Computed values

| compound | symmetry | case | theory | C_Q(¹¹⁵In) [MHz] | local spin population from Voronoi analysis [electrons] |
|---|---|---|---|---|---|
| cubic indium oxide | - | mercury atom occupying an indium lattice site, charge 0, spin 1/2, on the In site with 6 O at a mean 2.19 Å, about C2 symmetry, nucleus: In with 6 O at 2.14 to 2.23 Å, 4.35 Å from the atom with the most spin, mean of 2 alike | DD-PBE0 on HSE06 geometries | -138 | -0.002 |
| IGZO | P2/m | rhodium atom occupying a gallium lattice site, Ga and Zn ordered in rows, charge -1, spin 1/2, about Cs symmetry, nucleus: In with 6 O at 2.15 to 2.23 Å, 3.63 Å from the atom with the most spin, mean of 2 alike | r2SCAN on HSE06 geometries | 163 | 0.000 |